Simulation summary

Crystal  Case  Method  Net spin on the atom (in its Voronoi cell) [electrons]  Net s spin on the atom (in its PAW sphere) [electrons]  Net d spin on the atom (in its PAW sphere) [electrons]
baddeleyite-type HfO2  substitutional Ta on the Hf site adjacent to substitutional Ba on the Hf site (TaHf–BaHf), charge -2, spin 1/2, about C1 symmetry, nucleus: Hf with 7 O at 2.04 to 2.23 Å, 3.38 Å from the atom with the most spin  HSE  0.007  0.001  0.006